DFT results

A two-dimensional (2D) nanosheet of rhombohedral BeSiCTe (space group R3m) (1 ML) was studied in DFT (LDA) (remark: doubtful: it includes the strain energy of another functional's geometry), where its heat of formation equals 0.69 eV per atom.

Within PBE+D3(BJ), trigonal ZrAsBr (space group P3m1) is found to have a heat of formation of -1.02 eV per atom.

Within DFT (PBEsol), orthorhombic ordered In0.8Ga0.2P0.2As0.8 (space group Imm2) is found to have a heat of formation of -0.20 eV per atom.

A two-dimensional (2D) nanosheet of rhombohedral ZrSeTe (space group R3m) (1 ML) was studied in PET-MAD-S 1.6 (machine-learned potential) (remark: doubtful: it includes the strain energy of another functional's geometry), where its heat of formation equals -1.16 eV per atom.

Within rev-vdW-DF2, trigonal Ge4CSi3 (space group P3m1) is found to have a heat of formation of 0.37 eV per atom.

monoclinic ordered InP0.6Sb0.4 (space group Cm) was studied in PBE+D3 (remark: doubtful: it includes the strain energy of another functional's geometry), where its heat of formation equals -0.17 eV per atom.

A two-dimensional (2D) nanosheet of ordered SnPtS2Te1.5Se0.5 was studied in rev-vdW-DF2 (remark: doubtful: it includes the strain energy of another functional's geometry), where its heat of formation equals -0.19 eV per atom.

anatase TiO2 (space group I4_1/amd) was studied in r²SCAN+rVV10, where its heat of formation equals -3.38 eV per atom. When it is measured, the formation enthalpy is -912.5 kJ/mol (anatase, 298 K).

orthorhombic InScYN3 (space group Pmmm) was studied in MACE-MPA-0 (machine-learned potential), where its heat of formation equals -1.11 eV per atom.

Sn4S5Te3 (space group Cm) was studied in DFT (PBEsol), where its heat of formation equals -0.28 eV per atom.

orthorhombic Na3Ba5Cs4 (space group Amm2) was studied in MACE-MPA-0 (machine-learned potential), where its heat of formation equals 0.13 eV per atom.

triclinic LaB2O4Br (space group P-1) was studied in DFT (PBE) (remark: doubtful: it includes the strain energy of another functional's geometry), where its heat of formation equals -2.68 eV per atom.

Within DFT (PBEsol), trigonal NbTiC (space group P3m1) is found to have a heat of formation of -0.60 eV per atom.

Within rSCAN, Si3GeO8 (space group P3m1) (remark: doubtful: it includes the strain energy of another functional's geometry) is found to have a heat of formation of -2.67 eV per atom.

Hg7SeSTe5 (space group Cm) was studied in DFT (r2SCAN) (remark: doubtful), where its heat of formation equals -0.19 eV per atom.

TiNbCN (space group I-4m2) was studied in DFT (PBEsol) (remark: doubtful: it includes the strain energy of another functional's geometry), where its heat of formation equals -1.34 eV per atom.